Task: estimate the HSE06 result for a-GaZnO_x (Ga:Zn = 5:1) (remark: a learned potential made the glass).
Answer: share of the highest filled state on Ga 4 %, share of the highest filled state on Zn 10 % and share of the highest filled state on O 86 %

Q: What does HSE06 give for amorphous Ga-Zn oxide (Ga:Zn = 2:1) (remark: a learned potential made the glass)?
A: The share of the highest filled state on Ga is 2 %, the share of the highest filled state on Zn is 14 % and the share of the highest filled state on O is 83 %.